Na on In's site in zinc-blende InP (F-43m) (net spin 0 μB at charge 0 and 1 μB at charge -1) was studied in DD-r²SCAN (remark: the spin is unsure), where its E(0/-1) - E$_{VBM}$ equals 0.16 eV and its E$_{CBM}$ - E(0/-1) equals 1.32 eV. Within TASK, Sn on Si's site near the interface of pseudomorphic Si0.75Ge0.25 on Si(001) (2.0 Å into the Si from interface 1, at a site bonded to 4 Si) (remark: one site in one model; shallow levels aren't counted) is found to have a defect charge q stable over the whole Si$_{0.75}$Ge$_{0.25}$ bandgap of 0.00 e. monoclinic ZrO$_2$, space group P21/c, with Ba on 6.25% and Ta on 12.5% of cation sites (0 GPa, Zr$_{26}$Ta$_4$Ba$_2$O$_{64}$ quasirandom supercell, single configuration) was studied in r²SCAN+rVV10, where its Bader charge of Ta (average) equals 3.01 e, its Bader charge of Zr (average) equals 2.68 e, its Bader charge of Ba (average) equals 1.54 e and its Bader charge of O (average) equals -1.33 e. The reaction Li* + F* + CH3COOH(g) → Li vacancy + Li(CH3COO)(g) + HF(g) at a top Li atom (originally bonded to 5 F) on (100) facet of LiF (1.18 nm² slab cell) was studied in ωB97M-V//r²SCAN+rVV10 (remark: r2SCAN+rVV10 missed its lab check on which materials etch), where its overall reaction energy per atom removed equals 3.69 eV. Within RPBE//r²SCAN+rVV10, the reaction Ti(NMe2)3* → Ti(NMe2)2* + NMe2* (further dissociation; following Ti(NMe2)4 → Ti(NMe2)3* + NMe2*; the grafted Ti is bonded to three Ta of the surface) on bare Ta(110) facet (in-plane supercell area 1.23 nm²) (remark: not checked against measurements; a structure isn't fully relaxed; the starting surface has a lower form) is found to have an E$_{act}$ of 0.73 eV and a reverse barrier of 0.07 eV. cyclo[C(CH2CH3)(SiCl)CHCHCHCH] adsorbed on Co/Si-terminated CoSi2(110) was studied in optB88-vdW//rev-vdW-DF2 (remark: the same calculation in rev-vdW-DF2 missed its lab check), where its energy of formation from CH$_4$(g), SiH$_4$(g), HCl(g) and H$_2$(g) equals 4.56 eV. Within DD-RSH-CAM, Be$_{In}$ in tetragonal ordered In$_{0.5}$Al$_{0.5}$P (P$\bar{4}$m2, no. 115) is found to have a r$_{min}$(Be–P), charge state q = -1 of 2.25 Å and an off-centre displacement of the Be atom at charge -1 of 0.01 Å. an extra Tl atom in fluorosilicate glass (SiOF) with 7% F (charge +1, mean over cells) was studied in DD-PBE0 on r²SCAN geometries (remark: not checked against measurements; the glass is a bond-switching model), where its E$_m$ for migration 10 Å away from the lowest-energy site equals 1.24 eV. bismuth diffusion along the Σ5 (310)[001] symmetric tilt grain boundary in fcc rhodium was studied in DFT (r2SCAN) (remark: this method missed its lab check; may depend on the cell's width), where its E$_m$^[001] (Bi interstitial/interstitialcy) equals 1.28 eV and its E$_m$^[1$\bar{3}$0] (Bi interstitial/interstitialcy) equals 1.31 eV. A gain peak (mostly the C-C stretch of CH bonded to two C and Mo) in the infrared difference spectrum (after less before, reacting groups only, field normal to the surface, 20 cm-1 line width) of the step aniline → NHPh* + H* (aniline dissociates at a bond to H) on bare Mo(110) (1.1 nm² cell) was studied in r²SCAN+rVV10 (remark: not checked against measurements; the product may have lower forms), where its per-cell gain in infrared absorption intensity, given as that of one equally tall line equals 1.5 km/mol. Within HSE06 ΔSCF on r²SCAN+rVV10 geometries, an O atom (in C4H13N2OZr; bonded to H and Zr; accepting an H bond from O) of the adsorbed product of the step O-Zr(NMe2)3* + H2O → O-Zr(NMe2)2(OH)* + HNMe2 (earlier: Zr(NMe2)4 binds at O-H and loses NMe2 as HNMe2) on hydroxylated hexagonal La2O3(0001), with 10.0 OH per nm² (coverage 0.83 per nm²) (remark: not checked against measurements; one of several forms of this termination; the surface is metastable, as it has a lower form; the product may have lower forms; a little less sure, as it converged slowly) is found to have an O 1s binding energy shift relative to O bonded to 2 H in gas-phase H$_2$O of -5.65 eV. Within harmonic transition-state theory on optB88-vdW//rev-vdW-DF2, the reaction Ir(C2H4)2(Cp)* → Ir(cyclo[CCHCHCHCH])(C2H4)2* + H* on Ir(100) (remark: the same calculation in rev-vdW-DF2 missed its lab check on barriers; an adsorbate's ring lies on the surface, and has nearly left its metal) is found to have a log₁₀(k_−1/s⁻¹), reverse step, per site with θ = 1 for each reacting adsorbate, T = 300 °C of -21.8. Sr$_{Hf}$ in monoclinic hafnium dioxide (charge -1, spin 1/2, about C1 symmetry, nucleus: Sr with 7 O at 2.28 to 2.48 Å, part of the defect, 2.38 Å from the atom with the most spin) was studied in r²SCAN on HSE06 geometries (remark: this charge is never the stable one), where its ⁸⁷Sr quadrupole coupling e²Qq/h equals 78.5 MHz and its Voronoi atomic spin population ρ equals 0.017 electrons. The V_Ni–He complex in cubic nickel monoaluminide (Pm$\bar{3}$m, no. 221) (8 Al and 6 Ni around the helium atom) was studied in DFT (r2SCAN), where its partial charge on helium from Bader analysis equals -0.15 e and its QTAIM atomic basin volume of He equals 5.2 Å3. A Cl atom (in Cl5W; bonded to W; one of 3 alike) of reacted WCl6 (split into Cl5OW (with O from the slab, on Al) and Cl (on Al)) on clean α-Al$_2$O$_3$(0001) surface (adsorbate coverage of 0.73 per nm²) was studied in r²SCAN ΔSCF on r²SCAN+rVV10 geometries (remark: its lab check passed, but had no case like this; other products may be lower; less sure, as electrons probably drifted into a level that the hole pulls down), where its Cl 2p3/2 core ionization energy (relative to the vacuum level of the surface with no adsorbate, calibrated using one experimental peak) equals 204.61 eV. An O atom (bonded to 3 Ga at 1.87 to 1.94 Å) in gallium zinc oxide (amorphous, 2 Ga per 1 Zn) (sample 6, generated by quenching, no defect introduced) was studied in LAK on r²SCAN geometries (remark: such values missed their lab check; a learned potential made the glass), where its ¹⁷O quadrupolar coupling constant C_Q equals 5.89 MHz. The Ga$_{Mg}$-N$_{O}$ associate in cubic magnesia (Fm$\bar{3}$m, no. 225) (charge +1, spin 1/2, about C2v symmetry, nucleus: Mg with 5 O at 2.04 to 2.13 Å and 1 N at 2.17 Å, 2.17 Å from the atom with the most spin, mean of 4 alike) was studied in hybrid DFT (HSE06) (remark: the sign means little, as η is near 1), where its ²⁵Mg quadrupolar coupling constant C$_Q$ equals -1.14 MHz and its EFG asymmetry parameter η equals 0.95. Within r²SCAN+rVV10, the etch step (*Ge)2(*GeH)Si(OH) + HBr(g) → (*Ge)2SiBr(OH) + *GeH2 (HBr breaking the Si-Ge dimer bond) on (OH + H)/Si$_{0.5}$Ge$_{0.5}$(100) (one Si–OH and one Ge–H per dimer, alternate sides of the row) (central Si with r(Si–O) = 1.66 Å and r(Si–Ge) = 2.39, 2.39, 2.46 Å before reaction, scissile bond 2.46 Å, A$_{cell}$ = 1.22 nm²) (remark: not checked against measurements; one random arrangement of the alloy) is found to have an E$_{ads}$ of the reactant (negative if bound) of -0.46 eV and a reaction energy ΔE$_r$ (product relative to isolated reactants) of -1.05 eV. Within rev-vdW-DF2, CH3N(C)CH2CNCH* → CH3N(C)CH2CNC* + H* on Co(0001) (remark: this method missed its lab check) is found to have a forward barrier E$_a$,fwd, referenced to the adsorbed reactant of 0.27 eV. Within G0W0@ωB97X-D3(BJ)//ωB97X-D3(BJ), gaseous BCl2(NiPr2) (name: dichloro(diisopropylamino)borane) is found to have an ionization energy of occupied level 13, counted from the highest, degenerate levels grouped of 15.2 eV, an ionization energy of occupied level 14, counted from the highest, degenerate levels grouped of 15.8 eV, an ionization energy of occupied level 15, counted from the highest, degenerate levels grouped of 16.6 eV, an ionization energy of occupied level 16, counted from the highest, degenerate levels grouped of 17.2 eV and an ionization energy of occupied level 17, counted from the highest, degenerate levels grouped of 19.4 eV. The reaction O-H* + GeCl4 + H2O → O-GeCl3* + HCl + H2O (first ligand exchange) on OH-terminated α-cristobalite SiO$_2$(101) with 4.9 OH nm⁻² as single silanols (A$_{cell}$ = 1.63 nm²) was studied in r²SCAN+rVV10, where its outward dipole moment change Δμ per cell after the reaction step, relative to the surface before it, excluding any gas-phase product equals 0.15 e Å. The In$_{Si}$-Fe$_{i}$ associate in c-silicon (net magnetization 4 μB (q = +1), 3 μB (q = 0)) was studied in hybrid DFT (HSE06), where its E(+1/0) - E$_{VBM}$ equals 0.17 eV and its E$_{CBM}$ - E(+1/0) equals 0.97 eV. O vacancy close to the Si(001)/SiO$_2$ interface (5.9 Å into the amorphous SiO2 from interface 1, total charge 0, reaction: Si-Si + a free H atom → Si• + H-Si, or a bridge of H) was studied in LC-ωPBE (remark: one path at one site in one model; an end point may not be fully relaxed; may include a change elsewhere in the stack; not checked against measurements), where its product-state energy relative to the neutral site and a H atom in vacuum equals -0.77 eV. the reaction Cu(P(CH3)3)(acac)* → Cu(acac)* + P(CH3)3* on Al-terminated θ-CuAl2(001) precovered with 5.5 C2H5 per nm² (1.83 nm² cell, acac: acetylacetonate) was studied in optB88-vdW//rev-vdW-DF2 (remark: the same calculation in rev-vdW-DF2 missed its lab check on clean surfaces' barriers; the surface itself rearranges; the layer rearranges into a higher form than its reference, and a lower one may exist; a lower path, on which other bonds change too, may exist; it binds differently on the clean surface; the clean surface's value is doubtful), where its transition-state destabilisation relative to the clean surface, both energies referenced to the gas (positive = less stable) equals 2.95 eV. An In atom (with a share of the trapped electrons; neighbours O at 2.14, 2.16, 2.24 and 2.30 Å; nearest metal In at 2.91 Å; 1.85 Å from the defect) at an O vacancy with one H 3.4 Å away (charge -1; as H on metal; the missing O was bonded to 2 In, 1 Ga and 1 Zn; the metals nearest to the vacant site are In at 1.9 Å, In at 1.9 Å, In at 2.5 Å, Zn at 2.5 Å and Ga at 3.3 Å) in amorphous oxide with a metal composition of In:Ga:Zn = 3:1:1 was studied in HSE06 on r²SCAN geometries (remark: such values missed their lab check, which had only other elements; a learned potential made the glass; metals trap two of the electrons, and in HSE06 such forms are almost never as stable as charge +1; the sign means little, as η is near 1), where its ¹¹⁵In quadrupole coupling C_Q (eQV_zz/h) equals 208 MHz and its EFG asymmetry parameter η equals 0.91. An O atom (bonded to 2 In and 1 Zn; 3.13 Å from the defect) at an O vacancy holding one H (charge +1; as H on metal; the missing O was bonded to 3 In; nearest metals In at 2.1 Å, In at 2.2 Å, In at 2.6 Å, Ga at 2.7 Å and Ga at 3.2 Å) in amorphous In-Ga-Zn oxide (In:Ga:Zn = 2:1:3) was studied in LAK on r²SCAN geometries (remark: such values missed their lab check; a learned potential made the glass), where its ¹⁷O quadrupolar coupling constant C_Q equals 2.82 MHz. the first intermediate in the cleavage of the Si–O bond of the SiO$_2$ cluster model Si(OSiH$_3$)(OH)$_2$-OH by H$_2$PO$_4$⁻ in water (3 further explicit waters, etchant at 1 mol/L, associative path; at this point: adduct) was studied in ωB97M-V/SMD//B3LYP-D4, where its Wiberg bond index (WBI) for the Si-O bond to the departing group equals 0.66, its q$_{IAO}$(central Si) equals 1.86 e and its IAO charge on the leaving O equals -0.87 e. Ga on In's site next to Zn on In's site in bixbyite In2O3 (Ia-3) (charge 0, spin 1/2, on the In site with 6 O at a mean 2.18 Å and the In site with 6 O at a mean 2.19 Å, about C1 symmetry, nucleus: In with 6 O at 2.13 to 2.21 Å, 2.21 Å from the atom with the most spin) was studied in PBEsol on HSE06 geometries (remark: a lower, rearranged state exists; the isotropic part lacks core polarization), where its indium-115 isotropic HFC constant equals -101 MHz and its ¹¹⁵In dipolar hyperfine coupling T (A∥ = A$_{iso}$ + 2T) equals -2.29 MHz. An N atom (bonded to 2 C and Ti; one of 2 alike) of intact adsorbed Ti(NMe2)4 on hydroxylated monoclinic ZrO2(-111), with 4.5 bridging OH per nm² (coverage 0.75 per nm²) was studied in PBEsol ΔSCF on r²SCAN+rVV10 geometries (remark: not checked against measurements; a bond of the surface opens), where its N 1s core-electron binding energy shift ΔCEBE relative to N with 2 C and Ti as bonded neighbours in Ti(NMe2)4 vapour equals -0.33 eV. Pt$_{Zn}$ in zincite (zinc(II) oxide) (μ$_{tot}$(q = 0) = 0 μB, μ$_{tot}$(q = -1) = 1 μB, q = 0 in a metastable atomic configuration) was studied in HISS (remark: such values missed their lab check), where its PL FWHM (0 K, hole capture, initial charge -1) equals 0.41 eV. Within transition-state theory with Eckart tunneling on ωB97M-V//ωB97X-D3(BJ), gas-phase protolytic ligand exchange between ReCl$_5$ and HN(CH$_3$)$_2$ forming Re(N(CH$_3$)$_2$)Cl$_4$ and HCl (remark: this method missed its lab check on rates; strong spin-orbit coupling is left out) is found to have a log10 k at 100 °C (high-pressure limit, k in cm³ molecule⁻¹ s⁻¹) of -16.1, a log10 k at 200 °C (high-pressure limit, k in cm³ molecule⁻¹ s⁻¹) of -15.8, a log10 k at 300 °C (high-pressure limit, k in cm³ molecule⁻¹ s⁻¹) of -15.5 and a log10 k at 400 °C (high-pressure limit, k in cm³ molecule⁻¹ s⁻¹) of -15.3. A Cl atom (in ClMo; bonded to Mo, and to 3 Ta of the surface) of reacted MoO2Cl2 (split into ClMo (on Ta), 2 × O (on Ta) and Cl (on Ta)) on bare θ-TaN(0001), ending in Ta (adsorbate coverage of 1.12 per nm²) was studied in PBEsol ΔSCF on r²SCAN+rVV10 geometries (remark: not checked against measurements; the surface is metastable, as it has a lower form; other products may be lower), where its Cl 2p3/2 BE shift (after adding the work function of the surface without adsorbates, reference: Cl attached to Mo in MoO$_2$Cl$_2$ vapor) equals -0.78 eV.